Within r2SCAN+rVV10, one HCl molecule in borophosphosilicate glass with three B and two P to 14 Si (modelled as Si28B6P4O75) (at one cell's bottleneck, in a ring of 7 Si, 2 B and 9 O atoms, centred 2.1 Å from the nearest atom of the undisturbed glass, closest contact H to O 1.95 Å, at the transition state) (remark: the glass is a bond-switching model; for the intact gas, which may also react with the glass; the top is approximate, as no saddle converged) is found to have a guest harm. vib. freq. (highest, glass fixed) of 2770 1/cm, a 2nd highest harmonic frequency from the guest-only partial Hessian of 510 1/cm, a 3rd largest harmonic wavenumber of the guest species with the host immobilized of 280 1/cm, a guest harm. vib. freq. (4th highest, glass fixed) of 220 1/cm and a guest harm. vib. freq. (5th highest, glass fixed) of 150 1/cm.
a 4-layer stack of H-MoTe2 in AbA BcB AbA BcB stacking (stacking listed bottom to top, anions in uppercase) was studied in HSE06 on r2SCAN+rVV10 geometries (remark: not checked against measurements), where its atom-averaged electrostatic potential of layer 2 minus that of layer 1 (counting from the bottom) equals -40.9 mV, its atom-averaged electrostatic potential of layer 3 minus that of layer 2 (counting from the bottom) equals 48.5 mV and its atom-averaged electrostatic potential of layer 4 minus that of layer 3 (counting from the bottom) equals -57.1 mV.